First-principles data

We ran RPBE//rev-vdW-DF2 on the reaction NH3* → NH2* + H* on Ru(0001) precovered with 2.5 acac per nm² (1.59 nm² cell, acac: acetylacetonate) (remark: the barrier may be too high, as the path starts above the reactants' lowest state) and found that its E$_a$ from the adsorbed reactant is 2.01 eV, its E$_a$,rev (from separately adsorbed products) is 1.80 eV and its transition-state energy referenced to the vapour-phase reactant is 1.19 eV.
We ran r2SCAN+rVV10 on Hf$_{0.5}$Zr$_{0.5}$O$_2$ + 18.8 at.% Yb (cation basis), orthorhombic Pbca, antipolar, with 4.69% of O sites empty to balance the dopant charge (fully relaxed Hf$_{13}$Zr$_{13}$Yb$_6$O$_{61}$ supercell, one special quasi-random structure) (remark: not checked against measurements; the polar phase is strongly distorted; a more distorted form of the stress-free antipolar phase is lower) and found that its energy relative to the polar orthorhombic Pca2_1 phase is -6.2 meV per formula unit.
We ran PBE0-D3(BJ)/SMD//B3LYP-D4 on the oxidation of the Ge–Si bond in the SiGe cluster model Ge(SiH$_3$)F$_2$-SiH$_3$ by H$_2$O$_2$ in aqueous solution (3 extra explicit H2O, [etchant] = 1 M, multistep oxidation pathway) (remark: this method missed its lab check; a structure keeps a stray imaginary mode) and found that its G(product complex) − G(separated reactants) at 25 °C is -411.0 kJ/mol.
When dimethylbis(methylcyclopentadienyl)hafnium adsorbed on a full inhibitor layer of acetic acid (bound by AcOH + OH* → C2H3O2* + H2O; 6.7 per nm²) on a-HfO$_2$ (6.7 OH/nm²) (lateral cell area: 1.19 nm²) is calculated with optB88-vdW//r2SCAN+rVV10 (remark: not checked against measurements; one patch of a glass that a learned potential made), the adsorption energy of the intact molecule, negative when bound is -1.09 eV.
When loss of one Br atom from adsorbed SiBr$_4$ to the surface, forming SiBr$_3$* and Br*, on Si-terminated TaSi$_2$(10$\bar{1}$2) is calculated with RPBE//rev-vdW-DF2, the transition-state energy referenced to the vapour-phase reactant is 0.84 eV.
When the second intermediate in the aqueous cleavage of the Si-N bond of Si(NH2)2(OH)-NHSiH3 (a cluster model of silicon nitride) by water (3 further explicit waters, in pure water, associative path; at this point: adduct) is calculated with B3LYP-D4/C-PCM, the r(Si–N_leaving) is 1.738 Å.
We ran DFT-PBEsol on the step along [011] on the (100) surface of Rh (Fm-3m) (unreconstructed, one layer high, from the vicinal (7 -1 1) surface with terraces 9.3 Å wide) and found that its drop in ledge energy per repeat length on geometry optimization is 55 meV, its additional missing neighbours per period along the step compared with the terraces (within 3.20 Å) is 1, its period along the step edge is 2.67 Å and its height difference between adjacent terraces is 1.89 Å.
When one N atom replacing one O atom in amorphous In-Ga-Zn oxide (In:Ga:Zn atomic ratio 2:1:3) (O site, originally CN = 4 with r(Zn–O) = 1.98, 2.02 Å and r(In–O) = 2.07, 2.23 Å) is calculated with DFT-HSE06 (remark: a learned potential made the glass; not checked against measurements, and a related check on crystals missed; a single hole may be bound too weakly; one site in one model), the defect correlation energy U_eff is -0.04 eV.
When gaseous Co(O)H2⁻ (triplet, anion of: dihydridooxocobalt) is calculated with ωB97M-V//ωB97X-D3(BJ) (remark: a ground state's spin is unsure), the ΔE$_{elec}$ (quintet − triplet) is 0.03 eV.
We ran r2SCAN+rVV10 on a T-phase (P42/nmc) Hf$_{0.5}$Zr$_{0.5}$O$_2$ (100) film with 5 layers of metal ions and vacuum on both sides (Miller indices referred to a 3.6 × 3.6 × 5.2 Å cell, alternating Hf and Zr planes, clean surface) (remark: not checked against measurements) and found that its γ$_{surf}$ (mean of both faces) is 1.90 J/m², its energy above the bulk monoclinic (P21/c) polymorph is 972.9 meV per cation, its relative energy of the parent bulk polymorph, referenced to bulk monoclinic P21/c is 94.5 meV per cation and its magnitude of the vacuum potential step across the slab is 0.00 eV.
We ran ωB97X-D3(BJ) on gaseous IrF2⁺ (quintet, cation of: iridium difluoride) and found that its Hirshfeld partial charge on iridium is 1.15 e, its Hirshfeld charge on each F atom is -0.08 e, its Hirshfeld atomic spin population of iridium is 3.30 and its Hirshfeld N$_α$ − N$_β$ for each F atom is 0.35.
When the gas-phase dissociative electron attachment e⁻ + BCl(OiPr) → BCl + OiPr⁻ is calculated with B2GP-PLYP-D3(BJ)//ωB97X-D3(BJ) (remark: not checked against measurements), the thermodynamic threshold (T = 0 K) is 2.58 eV.